LDA predicts that HfTaSe4 (P2/m) has an electronic density of states near the Fermi level (within about 0.2 eV) of 0.358 states/eV per atom.

PBE gives the (001) surface plane of InBi (P4/nmm) (19.6 Å thick layer) (remark: doubtful) an electronic density of states near the Fermi level (within about 0.2 eV) of 0.334 states/eV per atom.

PBE gives Ir2B3 (C2/m) an electronic density of states near the Fermi level (within about 0.2 eV) of 0.314 states/eV per atom.

AM05 gives CoNi2Si6 (Immm) an electronic density of states near the Fermi level (within about 0.2 eV) of 0.142 states/eV per atom.

PBEsol gives the (100) surface plane of Li2Ag5 (C2/m) (14.6 Å thick layer) an electronic density of states near the Fermi level (within about 0.2 eV) of 0.263 states/eV per atom.

PBE predicts that the (11-20) surface plane of HfWC (P3m1) (4.6 Å thick layer) has an electronic density of states near the Fermi level (within about 0.2 eV) of 0.576 states/eV per atom.

PBEsol+D3(BJ)+SOC predicts that a sheet of SnSTe (P3m1) (3 layers) has an electronic density of states near the Fermi level (within about 0.2 eV) of 0.328 states/eV per atom.

PBEsol gives the (10-10) surface plane of FeCo2Si6 (P-3m1) (6.5 Å thick layer) (remark: doubtful) an electronic density of states near the Fermi level (within about 0.2 eV) of 0.533 states/eV per atom.

PBE gives HfTaNbC3 (Imm2) an electronic density of states near the Fermi level (within about 0.2 eV) of 0.289 states/eV per atom.

PBEsol predicts that the (110) surface of Heusler FeCo2Ge (Fm-3m) (8.0 Å film) has an electronic density of states near the Fermi level (within about 0.2 eV) of 0.607 states/eV per atom, a degree of spin polarisation around EF of -17.86 % and a highest spin moment of any atom of 2.903 μB.

rev-vdW-DF2 gives ScAuGe (P63mc) an electronic density of states near the Fermi level (within about 0.2 eV) of 0.303 states/eV per atom.

PBEsol gives CoCu (R-3m) an electronic density of states near the Fermi level (within about 0.2 eV) of 0.971 states/eV per atom, a mean Fermi velocity ⟨vF⟩ of 3.450 10⁵ m/s, a degree of spin polarisation around EF of -64.87 % and a highest spin moment of any atom of 1.619 μB.

PBE predicts that Sr2Pt2Cd (Immm) has an electronic density of states near the Fermi level (within about 0.2 eV) of 0.442 states/eV per atom.

r²SCAN predicts that B20 PtGa has an electronic density of states near the Fermi level (within about 0.2 eV) of 0.221 states/eV per atom.

PBE+D3(BJ) gives CuSn4AuBi4 (C2) an electronic density of states near the Fermi level (within about 0.2 eV) of 0.512 states/eV per atom.

PBE predicts that the (001) surface of Na2LiNi3O6 (P-1) (12.4 Å film) (remark: doubtful) has an electronic density of states near the Fermi level (within about 0.2 eV) of 0.207 states/eV per atom and a degree of spin polarisation around EF of 99.15 %.

PBE gives FeSe (P4/nmm) (remark: doubtful) an electronic density of states near the Fermi level (within about 0.2 eV) of 0.751 states/eV per atom and a mean Fermi velocity ⟨vF⟩ of 2.509 10⁵ m/s.

PBEsol predicts that the (010) surface plane of PdNiGaAs (Pmn21) (16.9 Å thick layer) has an electronic density of states near the Fermi level (within about 0.2 eV) of 0.459 states/eV per atom.

PBE predicts that the (11-20) surface plane of EuGe2-type CaSi2 (7.8 Å thick layer) has an electronic density of states near the Fermi level (within about 0.2 eV) of 0.377 states/eV per atom.

optB88-vdW gives the (100) surface plane of alpha-WSi2 (4.8 Å thick layer) an electronic density of states near the Fermi level (within about 0.2 eV) of 0.867 states/eV per atom.

RPBE+SOC predicts that Pt (Fm-3m) has an electronic density of states near the Fermi level (within about 0.2 eV) of 1.588 states/eV per atom and a mean Fermi velocity ⟨vF⟩ of 4.041 10⁵ m/s.

r²SCAN gives the (110) surface plane of Ta2W2TiC5 (I4/mmm) (6.6 Å thick layer) an electronic density of states near the Fermi level (within about 0.2 eV) of 0.511 states/eV per atom.

r²SCAN predicts that β-NiS has an electronic density of states near the Fermi level (within about 0.2 eV) of 0.461 states/eV per atom.

revPBE predicts that the (100) surface plane of rutile WO2 (P42/mnm) (12.5 Å thick layer) has an electronic density of states near the Fermi level (within about 0.2 eV) of 0.295 states/eV per atom.